Calculated properties

| crystal | symmetry | functional | remark | result |
|---|---|---|---|---|
| orthorhombic Cu5 Ni1 S4 | Pmmn, #59 | r²SCAN | - | average Bader volume of Cu 12.5 Å3; average Bader volume of Ni 11.9 Å3; average Bader volume of S 20.3 Å3 |
| cubic Ga4 Pd13 Y6 | Im-3m, #229 | r²SCAN | - | position of the reflectivity dip 510 nm; reflectance R(λ_dip) 42 % |
| tetragonal Pd1 Pt1 Sr4 | I4_1/amd, #141 | r²SCAN | metallic, and in good metals electrons carry most of the heat | ratio of bulk modulus to shear modulus 2.61; longitudinal wave speed c_L 3.07 km s⁻¹; transverse acoustic velocity 1.55 km s⁻¹; average acoustic velocity 1.73 km s⁻¹; Debye temperature T_D 160 K; minimal lattice thermal conductivity (k_min) 0.33 W m⁻¹ K⁻¹ |
| V5Re4 | I4/mmm | r²SCAN | - | absorption cross section per particle volume (C_abs/V) for a small sphere immersed in water, 400 to 700 nm 8.5 μm²/μm³; absorption cross section per particle volume (C_abs/V) for a small sphere immersed in water, 700 to 1350 nm 4.5 μm²/μm³ |